Computed values

Q: What does transition-state theory on PBEsol give for a Rh self-adatom on Rh(111) with 25 at.% Ag in the outermost layer (remark: not checked against measurements; functionals disagree on its spin; the added element's arrangement is assumed)?
A: The rate per path of hopping in the easiest direction (25 °C) is 7.6e-05 s⁻¹, the rate per path of hopping in the easiest direction (100 °C) is 0.16 s⁻¹, the rate per path of hopping in the easiest direction (250 °C) is 920 s⁻¹ and the rate per path of hopping in the easiest direction (400 °C) is 110000 s⁻¹.

Task: estimate the transition-state theory on r2SCAN+rVV10 with rev-vdW-DF2's prefactor result for a single fluorine atom on the clean, distorted (100) face of cubic TaN (remark: this method missed its lab check on barriers; the program warned about an electronic state; the slab's magnetism may be an artefact; a soft, vacancy-free slab, unlike the real crystal).
Answer: rate per path of hopping in the easiest direction (25 °C) 0.00074 s⁻¹, rate per path of hopping in the easiest direction (100 °C) 1.1 s⁻¹, rate per path of hopping in the easiest direction (250 °C) 4500 s⁻¹ and rate per path of hopping in the easiest direction (400 °C) 460000 s⁻¹

Task: estimate the transition-state theory on r2SCAN+rVV10 with PBEsol's prefactor result for a Cu self-adatom on Cu(111) with 25 at.% Mn in the outermost layer (remark: not checked against measurements; the added element's arrangement is assumed).
Answer: rate per path of hopping in the easiest direction (25 °C) 250000 s⁻¹, rate per path of hopping in the easiest direction (100 °C) 6.2e+06 s⁻¹, rate per path of hopping in the easiest direction (250 °C) 2.4e+08 s⁻¹ and rate per path of hopping in the easiest direction (400 °C) 1.8e+09 s⁻¹

Task: estimate the transition-state theory on PBEsol with r2SCAN+rVV10's prefactor result for one adsorbed Ag atom on an Ta(110) substrate (remark: the same calculation in r2SCAN+rVV10 missed its lab check on barriers).
Answer: rate per path of hopping in the easiest direction (25 °C) 9.6e+06 s⁻¹, rate per path of hopping in the easiest direction (100 °C) 9.8e+07 s⁻¹, rate per path of hopping in the easiest direction (250 °C) 1.4e+09 s⁻¹ and rate per path of hopping in the easiest direction (400 °C) 6e+09 s⁻¹

Q: What does transition-state theory on rev-vdW-DF2 with r2SCAN+rVV10's prefactor give for one Cl atom adsorbed on bare NiSi(010) (Pnma, b < a and b < c) (remark: the same calculation in r2SCAN+rVV10 missed its lab check on barriers; probably depends on the cell's size; the thin slab distorts; the surface is metastable, as it has a lower form)?
A: The rate per path of hopping in the easiest direction (25 °C) is 2.4e+06 s⁻¹, the rate per path of hopping in the easiest direction (100 °C) is 4.1e+07 s⁻¹, the rate per path of hopping in the easiest direction (250 °C) is 1e+09 s⁻¹ and the rate per path of hopping in the easiest direction (400 °C) is 6.2e+09 s⁻¹.

Task: estimate the transition-state theory on RPBE with r2SCAN+rVV10's prefactor result for an Ir self-adatom on Ir(111) with 25 at.% Ag in the outermost layer (remark: not checked against measurements; the added element's arrangement is assumed).
Answer: rate per path of hopping in the easiest direction (25 °C) 1.1e-16 s⁻¹, rate per path of hopping in the easiest direction (100 °C) 5.8e-11 s⁻¹, rate per path of hopping in the easiest direction (250 °C) 0.00019 s⁻¹ and rate per path of hopping in the easiest direction (400 °C) 0.78 s⁻¹

Q: What does transition-state theory on RPBE with r2SCAN+rVV10's prefactor give for one adsorbed Fe atom on an Ag(111) substrate (remark: the same calculation in r2SCAN+rVV10 missed its lab check on barriers; only a scale, as the barrier is under 3 kT)?
A: The rate per path of hopping in the easiest direction (25 °C) is 1.3e+11 s⁻¹, the rate per path of hopping in the easiest direction (100 °C) is 2.3e+11 s⁻¹, the rate per path of hopping in the easiest direction (250 °C) is 4.3e+11 s⁻¹ and the rate per path of hopping in the easiest direction (400 °C) is 6.2e+11 s⁻¹.

Q: What does transition-state theory on r2SCAN+rVV10 give for Nb/Nb(2 ML)/W(110) (single adatom, pseudomorphic film) (remark: not checked against measurements; functionals disagree on its spin; the added element's arrangement is assumed)?
A: The rate per path of hopping in the easiest direction (25 °C) is 3.8e+09 s⁻¹, the rate per path of hopping in the easiest direction (100 °C) is 1.3e+10 s⁻¹ and the rate per path of hopping in the easiest direction (250 °C) is 5.2e+10 s⁻¹.

Q: What does transition-state theory on RPBE with r2SCAN+rVV10's prefactor give for a single Ru adatom on Ru(0001) at +3% biaxial strain (remark: not checked against measurements)?
A: The rate per path of hopping in the easiest direction (25 °C) is 280 s⁻¹, the rate per path of hopping in the easiest direction (100 °C) is 30000 s⁻¹, the rate per path of hopping in the easiest direction (250 °C) is 6.1e+06 s⁻¹ and the rate per path of hopping in the easiest direction (400 °C) is 1.2e+08 s⁻¹.

Q: What does transition-state theory on PBEsol with r2SCAN+rVV10's prefactor give for a single Cu atom adsorbed on monolayer MoS₂ (remark: the same calculation in r2SCAN+rVV10 missed its lab check on barriers)?
A: The rate per path of hopping in the easiest direction (25 °C) is 9.1e+06 s⁻¹, the rate per path of hopping in the easiest direction (100 °C) is 1.3e+08 s⁻¹, the rate per path of hopping in the easiest direction (250 °C) is 2.5e+09 s⁻¹ and the rate per path of hopping in the easiest direction (400 °C) is 1.3e+10 s⁻¹.

Q: What does transition-state theory on r2SCAN+rVV10 give for a single Cu_ad on Si(111) with all top-layer Si atoms singly Cl-terminated (remark: this method missed its lab check on barriers; may depend on the cell and k-mesh; only a scale, as the barrier is under 3 kT)?
A: The rate per path of hopping in the easiest direction (25 °C) is 1.2e+11 s⁻¹, the rate per path of hopping in the easiest direction (100 °C) is 2.1e+11 s⁻¹, the rate per path of hopping in the easiest direction (250 °C) is 3.9e+11 s⁻¹ and the rate per path of hopping in the easiest direction (400 °C) is 5.4e+11 s⁻¹.

Q: What does transition-state theory on rev-vdW-DF2 with r2SCAN+rVV10's prefactor give for F/α-Al₂O₃(0001) (single adatom, clean surface) (remark: the same calculation in r2SCAN+rVV10 missed its lab check on barriers)?
A: The rate per path of hopping in the easiest direction (25 °C) is 2.3e-30 s⁻¹, the rate per path of hopping in the easiest direction (100 °C) is 8.3e-22 s⁻¹, the rate per path of hopping in the easiest direction (250 °C) is 4.8e-12 s⁻¹ and the rate per path of hopping in the easiest direction (400 °C) is 1.2e-06 s⁻¹.

Task: estimate the transition-state theory on r2SCAN+rVV10 with RPBE's prefactor result for one adsorbed Au atom on an Co(0001) substrate (remark: this method missed its lab check on barriers).
Answer: rate per path of hopping in the easiest direction (25 °C) 2.5e+10 s⁻¹

Q: What does transition-state theory on rev-vdW-DF2 with r2SCAN+rVV10's prefactor give for an individual Au adatom on monolayer graphene (remark: the same calculation in r2SCAN+rVV10 missed its lab check on barriers; only a scale, as the barrier is under 3 kT)?
A: The rate per path of hopping in the easiest direction (25 °C) is 1.7e+11 s⁻¹, the rate per path of hopping in the easiest direction (100 °C) is 2.1e+11 s⁻¹, the rate per path of hopping in the easiest direction (250 °C) is 2.9e+11 s⁻¹ and the rate per path of hopping in the easiest direction (400 °C) is 3.4e+11 s⁻¹.

Q: What does transition-state theory on r2SCAN+rVV10 give for a single Cu adatom on a 1-ML pseudomorphic Pd overlayer on Mo(110) (remark: not checked against measurements; the added element's arrangement is assumed)?
A: The rate per path of hopping in the easiest direction (25 °C) is 9.5e+06 s⁻¹, the rate per path of hopping in the easiest direction (100 °C) is 1.1e+08 s⁻¹, the rate per path of hopping in the easiest direction (250 °C) is 2e+09 s⁻¹ and the rate per path of hopping in the easiest direction (400 °C) is 9.5e+09 s⁻¹.

Task: estimate the transition-state theory on RPBE with rev-vdW-DF2's prefactor result for an individual Co atom on an uncovered RuAl(110) substrate (remark: the same calculation in r2SCAN+rVV10 missed its lab check on barriers).
Answer: rate per path of hopping in the easiest direction (25 °C) 250 s⁻¹, rate per path of hopping in the easiest direction (100 °C) 26000 s⁻¹, rate per path of hopping in the easiest direction (250 °C) 5e+06 s⁻¹ and rate per path of hopping in the easiest direction (400 °C) 9.4e+07 s⁻¹